Calculated properties

HSE06 predicts that UCu2P2O10 (No. 12) (+3% biaxial (010) strain at constant perpendicular cell length) has a magnetization M of 0.00 μB/atom.
r2SCAN gives Ba2ZrO2Se2 (No. 139) (using the Sr2ZrO2Se2 cell parameters) an elastic tensor component C33 of 152.3 GPa, an elastic tensor component C44 of 28.41 GPa, a Poisson's ratio (Voigt–Reuss–Hill average) of 0.286, a longitudinal wave velocity of the polycrystalline aggregate of 5.275 km s⁻¹, a polycrystalline transverse sound velocity of 2.886 km s⁻¹ and a Debye temperature ΘD from the average sound velocity of 349.6 K.
MS-B86bl predicts that Ti2PtAl3 (No. 194) (+2% (0001) biaxial strain) (remark: doubtful) has a V/N of 16.3 Å^3/atom.
PET-OMat-S (machine-learned potential) predicts that CsZn4Bi2As (No. 123) (remark: doubtful: the cell is unstable against strain in DFT) has a Hill-averaged shear modulus GH of 13.73 GPa, a polycrystalline Young's modulus (Hill) of 34.71 GPa, an elastic tensor component C11 of 54.23 GPa, an elastic tensor component C12 of 21.55 GPa, an elastic tensor component C13 of 11.79 GPa and an elastic tensor component C33 of 32.51 GPa.
LDA predicts that SnSi5 (No. 156) has a DOS within ~0.4 eV of EF of 0.108 states/eV per atom.
HSE06 gives Ga2Al2BP5 (No. 160) (using the Ga2Al2BAs5 cell parameters) a calculated min. direct gap of 1.423 eV.
B1WC gives Ba2CN2H2 (No. 164) a bulk modulus B of 42 GPa.
PBEsol predicts that CaBi3Fe3TiO12 (No. 146) (remark: doubtful) has a V/N of 11.6 Å^3/atom.
r2SCAN gives SrPd2In (No. 51) (-2% (001) biaxial strain) a V/N of 22.3 Å^3/atom.
PBEsol gives Cd2TiO4 (P4322) (on the lattice of Zn2TiO4) a hole conductivity effective mass (directional harmonic mean) of 1.145 m0.
LDA gives HgI (No. 216) (at 0.5 gigapascals) a DOS within ~0.2 eV of EF of 0.769 states/eV per atom and a ⟨vF⟩ of 3.842 10⁵ m/s.
r2SCAN predicts that Co4PtCu (No. 174) has a minimum optical phonon frequency ω_min at the Γ point (imaginary modes negative) of 125.4 1/cm.
r2SCAN gives La2Cu2AlInGa4 (No. 25) (using the La2Au2AlInGa4 cell parameters) a mean nearest-neighbour distance of 2.667 Å and an average distance from the Cu site to its 5 nearest neighbors of 2.542 Å.
r2SCAN predicts that Cu3TeF8 (No. 21) has a cell length a of 5.453 Å, a lattice parameter b of 10.02 Å, a unit-cell parameter c of 6.590 Å, a ρ of 4.338 g/cm3 and a mean nearest-neighbour distance of 2.046 Å.
BLYP gives Cu2HgSnTe4 (No. 39) a V/N of 33.3 Å^3/atom.
r²SCAN+D3(BJ) predicts that Y5O7 (No. 12) (remark: doubtful: it includes the strain energy of another functional's geometry) has a formation energy from the elements of -3.73 eV per atom.